GaAgSSe (R3m, rhombohedral) | optB88-vdW (remark: doubtful: it includes the strain energy of another functional's geometry) | formation energy: -0.08 eV/atom
Ba2MgCdZn2Se6 (C2/m) | WC (remark: doubtful: it includes the strain energy of another functional's geometry) | formation energy: -1.18 eV/atom
Mg3PdAl3Ge2 (P-62m) | optB88-vdW (remark: doubtful: it includes the strain energy of another functional's geometry) | formation energy: -0.37 eV/atom
Fe10VMn (C2/m, monoclinic) | r²SCAN (remark: doubtful) | formation energy: -0.01 eV/atom
GaZn2W (P4/mmm, tetragonal) | vdW-DF2 | formation energy: 0.34 eV/atom
YRb3Cl6 (R-3, rhombohedral) | r²SCAN | formation energy: -2.45 eV/atom
Al3ZnTi3Si2 (P-62m, hexagonal) | r²SCAN | formation energy: -0.44 eV/atom
Zn4CuAg (P4/mmm, tetragonal) | r²SCAN | formation energy: 0.11 eV/atom